Simulation summary

N-doped amorphous Ga-Zn-O (one N_O, Ga:Zn = 1:2), O site originally coordinated by Ga (1.89 Å) and three Zn (1.96, 2.01 and 2.02 Å) by hybrid DFT (HSE06) (remark: a learned potential made the glass; not checked against measurements, and a related check on crystals missed; the RPA puts such levels lower in energy; one site in one model) -> (+/−) charge transition level below the CBM 0.85 eV
interstitial O2 in amorphous InGaZnO_x (In:Ga:Zn = 4:2:3), site beside a cavity, triplet O2 when q = 0, no metal–O bond at either end by HISS (remark: a learned potential made the glass; not checked against measurements, and a related check on crystals missed; one site in one model) -> (0/2−) charge transition level below the CBM 1.28 eV, (0/−) charge transition level below the CBM 1.64 eV, (−/2−) charge transition level below the CBM 0.91 eV
V_O in a-In-Ga-Zn-O (In:Ga:Zn = 1:4:1), realization no. 2 of the 174-atom cell by DFT (r2SCAN) (remark: a learned potential made the glass; not checked against measurements; the RPA puts such levels lower in energy) -> E_CBM − ε(+2/0), each charge state in its own ground-state site -0.09 eV
hydrogen interstitial (H_i) in low-density amorphous InGaZnO4, density 5.24 g/cc, realization no. 1 of the 168-atom cell by hybrid DFT (HSE06) (remark: a learned potential made the glass; not checked against measurements; the RPA puts such levels lower in energy) -> E_CBM − ε(+1/-1) for the lowest-energy site at each q (hydride only at q = -1) -0.36 eV, E_CBM − ε(+1/-1), each charge state in its own ground-state site -0.01 eV
interstitial O in a non-crystalline In-Ga-Zn mixed oxide (In:Ga:Zn = 1:2:1 by moles of metal), at a site where it rests at charge 0 as a peroxide ion, with O bonded to In at 2.11 Å, Zn at 2.11 Å, and O bonded to Ga at 1.85 Å, In at 2.32 Å by HSE06 (relaxed in HSE06) (remark: a learned potential made the glass; not checked against measurements, and a related check on crystals missed; the RPA puts such levels lower in energy; one site in one model) -> (0/2−) charge transition level below the CBM 1.37 eV
F-doped amorphous In-Ga-O (one F_O, In:Ga = 1:1), at an O site originally bonded to Ga at 1.82 Å, In at 2.03 Å, Ga at 2.11 Å by DD-PBE0 (remark: a learned potential made the glass; not checked against measurements; one site in one model; the ion has left its site, so it's more like an interstitial near a neutral vacancy; includes a lasting rearrangement of the glass) -> (+/−) charge transition level below the CBM -0.11 eV
N-doped amorphous In-Zn-O (one N_O, In:Zn = 1:5), mean across 3 sites, local environment of the replaced O: 2 × In + 2 × Zn by hybrid DFT (HSE06) (remark: a learned potential made the glass; not checked against measurements, and a related check on crystals missed; a single hole may be bound too weakly) -> (+/0) charge transition level below the CBM 0.51 eV, (0/−) charge transition level below the CBM 0.70 eV, (+/0) charge transition level above the VBM 1.58 eV, (0/−) charge transition level above the VBM 1.39 eV
Cl on O's site in amorphous In-Zn oxide (In:Zn = 1:3), at an O site originally bonded to Zn at 1.95 Å, Zn at 1.98 Å, Zn at 2.01 Å, In at 2.22 Å by hybrid DFT (HSE06) (remark: a learned potential made the glass; not checked against measurements; one site in one model) -> (+/−) charge transition level below the CBM -1.52 eV
F on O's site in amorphous In-Ga-Zn oxide (In:Ga:Zn = 3:2:1), at an O site originally bonded to Ga at 1.85 Å, Ga at 1.88 Å, In at 2.20 Å by DFT (r2SCAN) (remark: a learned potential made the glass; not checked against measurements; one site in one model; in a larger cell the conduction band may take its electrons) -> (+/−) charge transition level below the CBM -1.31 eV
interstitial O in amorphous In-Ga-Zn oxide (In:Ga:Zn = 1:1:2), at a site where it rests at charge 0 as a peroxide ion, with O bonded to Ga at 1.89 Å, Ga at 1.97 Å, and O bonded to Zn at 2.10 Å, In at 2.14 Å by HISS (remark: a learned potential made the glass; not checked against measurements, and a related check on crystals missed; a single hole may be bound too weakly; one site in one model; includes a lasting rearrangement of the glass) -> (−/2−) charge transition level below the CBM 1.72 eV, (−/2−) charge transition level above the VBM 1.75 eV
molecular O2 at an interstitial site in a-In-Ga-O (In:Ga atomic ratio 1:5), site beside a cavity, triplet O2 when q = 0, no metal–O bond at either end by HSE06 (relaxed in HSE06) (remark: a learned potential made the glass; not checked against measurements, and a related check on crystals missed; one site in one model; includes a lasting rearrangement of the glass) -> (0/2−) charge transition level below the CBM 0.92 eV, (−/2−) charge transition level below the CBM 0.75 eV
an interstitial O2 molecule in amorphous In-Ga-Zn oxide (In:Ga:Zn = 1:3:6), at a site beside a void where it rests at charge 0 as a triplet O2 molecule, with O bonded to Zn at 2.32 Å, and O bonded to no metal by DFT (r2SCAN) (remark: a learned potential made the glass; not checked against measurements, and a related check on crystals missed; one site in one model) -> (0/−) charge transition level below the CBM 0.86 eV
F_O in amorphous In-Ga-Zn-O (In:Ga:Zn = 2:1:2), fourfold-coordinated O site, originally 1.88 Å from Zn, 2.07 Å from Ga, 2.16 and 2.34 Å from two In by HISS (remark: a learned potential made the glass; not checked against measurements; one site in one model) -> (+/−) charge transition level below the CBM -0.22 eV
interstitial O in a non-crystalline In-Ga-Zn mixed oxide (In:Ga:Zn = 1:3:2 by moles of metal), at a site where it rests at charge 0 as a peroxide ion, with O bonded to Zn at 2.06 Å, In at 2.16 Å, Zn at 2.17 Å, and O bonded to Zn at 1.94 Å, Zn at 1.99 Å by HSE06 (relaxed in HSE06) (remark: a learned potential made the glass; not checked against measurements, and a related check on crystals missed; one site in one model) -> (0/−) charge transition level below the CBM 1.17 eV, (−/2−) charge transition level below the CBM 1.46 eV, (0/2−) charge transition level above the VBM 1.52 eV, (0/−) charge transition level above the VBM 1.66 eV, (−/2−) charge transition level above the VBM 1.38 eV
N_O in amorphous In-Ga-Zn-O (In:Ga:Zn = 5:1:6), at an O site with original bond lengths of 1.94, 1.97 and 2.03 Å (Zn–O) and 2.10 Å (In–O) by DD-PBE0 (remark: a learned potential made the glass; not checked against measurements, and a related check on crystals missed; one site in one model) -> (+/−) charge transition level below the CBM 0.73 eV, (+/−) charge transition level above the VBM 2.12 eV
N-doped amorphous Ga-Zn-O (one N_O, Ga:Zn = 1:5), at an O site with original Zn–O bond lengths of 1.82, 2.05, 2.12 and 2.18 Å by HSE06 (relaxed in HSE06) (remark: a learned potential made the glass; not checked against measurements, and a related check on crystals missed; the RPA puts such levels lower in energy; one site in one model) -> (+/−) charge transition level below the CBM 1.30 eV